Calculated properties

Formula	Case	Theory	Remark	Etch product desorption energy [eV]
CoCl₂(10-14) surface with one added formula unit of CoCl₂	reaction Co(hfac)2* → Co(hfac)2(g) at the added Co atom (originally bonded to 4 Cl), 1.49 nm² supercell	rev-vdW-DF2//r²SCAN+rVV10	not checked against measurements; another spin state is close in energy	0.93
fluorinated α-Al₂O₃(0001) with 15.3 F/nm²	reaction Al(dmae)3* → Al vacancy + Al(dmae)3(g) (dmae = 2-dimethylaminoethoxide) at a top Al atom (originally bonded to 3 O and 3 F), 1.37 nm² supercell	RPBE//r²SCAN+rVV10	not checked against measurements; a state may be metastable; crowded by its periodic images	-0.93
CaF₂ (111)	reaction CaI* + F* → Ca vacancy + CaFI(g) at a top Ca atom (originally bonded to 7 F), 1.52 nm² supercell	r²SCAN+rVV10	not checked against measurements	6.38
fluorinated monoclinic ZrO₂(-111) surface at a F coverage of 18.0 nm⁻²	reaction Zr(OCH3)4* → Zr vacancy + Zr(OCH3)4(g) at a top Zr atom (originally bonded to 6 F; already out on the surface, 6.4 Å from its lattice site), rebuilt surface structure, A_cell = 1.33 nm²	HSE06-D3(BJ)//r²SCAN+rVV10	not checked against measurements; includes a rearrangement of the surface; the surface has many rebuilt forms, and lower ones may exist; the surface is metastable, as it has a lower form	3.75
MnCl₂ (10-14)	reaction Mn(OCH3)2* → Mn vacancy + Mn(OCH3)2(g) at a top Mn atom (originally bonded to 5 Cl), 1.58 nm² supercell	r²SCAN+rVV10	not checked against measurements	3.61
CuBr (110)	reaction Cu* + Br* → Cu vacancy + CuBr(g) at a top Cu atom (originally bonded to 3 Br), 1.78 nm² supercell	ωB97M-V//r²SCAN+rVV10	not checked against measurements; the whole slab distorted, so it may not be the real surface	2.86
clean β-Ga₂O₃(010)	reaction GaCl3(CO)* + 3 H* (on O) → Ga vacancy holding 3 H + GaCl3(CO)(g) at a top Ga atom (originally bonded to 3 O), 1.37 nm² supercell	HSE06-D3(BJ)//r²SCAN+rVV10	not checked against measurements; a state may be metastable; the surface is metastable, as it has a lower form	3.22
HfF₄ (100)	reaction Hf(tfac)3* + F* → Hf vacancy + HfF(tfac)3(g) (tfac = trifluoroacetylacetonate) at a top Hf atom (originally bonded to 6 F), 1.52 nm² supercell	RPBE//r²SCAN+rVV10	not checked against measurements; a state may be metastable; crowded by its periodic images	-1.90
PbF₂(111) in the β phase	reaction Pb(NH3)2* + 2 F* → Pb vacancy + PbF2(NH3)2(g) at a top Pb atom (originally bonded to 7 F), 1.35 nm² supercell	HSE06-D3(BJ)//r²SCAN+rVV10	not checked against measurements; a state may be metastable; the vacancy's form may be peculiar to r2SCAN+rVV10	2.59
LiF (100)	reaction Li(DME)* + F* → Li vacancy + LiF(DME)(g) (DME = 1,2-dimethoxyethane) at a top Li atom (originally bonded to 5 F), 1.18 nm² supercell	RPBE//r²SCAN+rVV10	not checked against measurements	2.14
hexagonal La₂O₃(0001) with no adsorbed species	reaction La(CH3COO)3* + 3 H* (on O) → La vacancy holding 3 H + La(CH3COO)3(g) at a top La atom (originally bonded to 6 O), 1.20 nm² supercell	HSE06-D3(BJ)//r²SCAN+rVV10	not checked against measurements; a state may be metastable	5.17
sixfold-coordinated site on the α-AlF₃ (01-12) surface	reaction Al(acnac)* + 2 F* → Al vacancy + AlF2(acnac)(g) (acnac = 4-iminopent-2-en-2-olate) at a top Al atom (originally bonded to 6 F), 1.92 nm² supercell	RPBE//r²SCAN+rVV10	not checked against measurements	2.28
amorphous HfOF₂	reaction Hf(PMe3)2* + 4 F* → Hf vacancy + HfF4(PMe3)2(g) at a top Hf atom (originally bonded to 6 F), 1.39 nm² supercell	r²SCAN+rVV10	not checked against measurements; a state may be metastable; one site of one small amorphous model	3.69
CdF2(111)	reaction CdCl2* → Cd vacancy + CdCl2(g) at a top Cd atom (originally bonded to 7 F), 1.50 nm² cell	ωB97M-V//r²SCAN+rVV10	not checked against measurements	4.47
CuCl₂ (001)	reaction Cu(tfac)2* → Cu vacancy + Cu(tfac)2(g) (tfac = trifluoroacetylacetonate) at a top Cu atom (originally bonded to 4 Cl), 1.67 nm² supercell	rev-vdW-DF2//r²SCAN+rVV10	not checked against measurements; a lower magnetic state may exist; a state is an ion pair, not a neutral adsorbed molecule; its electronic state is in doubt	1.41
SrF2(111)	reaction Sr(NH2)2* → Sr vacancy + Sr(NH2)2(g) at a top Sr atom (originally bonded to 7 F), 1.29 nm² cell	HSE06-D3(BJ)//r²SCAN+rVV10	not checked against measurements	6.07
InF₃ (01-12)	reaction In(dmae)2* + F* → In vacancy + InF(dmae)2(g) (dmae = 2-dimethylaminoethoxide) at a top In atom (originally bonded to 6 F), 1.17 nm² supercell	HSE06-D3(BJ)//r²SCAN+rVV10	not checked against measurements	4.84
YF3(010) with one added YF3 unit	reaction Y* + 3 F* → YF3(g) at the added Y atom (originally bonded to 6 F), 1.66 nm² cell	ωB97M-V//r²SCAN+rVV10	not checked against measurements	3.41
β-ZrF4(100) with one added ZrF4 unit	reaction Zr(N2H4)* + 4 F* → ZrF4(N2H4)(g) at the added Zr atom (originally bonded to 6 F), 1.54 nm² cell	rev-vdW-DF2//r²SCAN+rVV10	not checked against measurements	2.37
fivefold site on the (01-12) surface of FeF₃	reaction FeCl3* → Fe vacancy + FeCl3(g) at a top Fe atom (originally bonded to 5 F), 1.33 nm² supercell	r²SCAN+rVV10	not checked against measurements; a state may be metastable	2.76